First-principles data

| formula | method | computed lowest direct band-gap energy E_dir [eV] |
|---|---|---|
| cubic K2LiAlF6 | r2SCANh | 10.03 |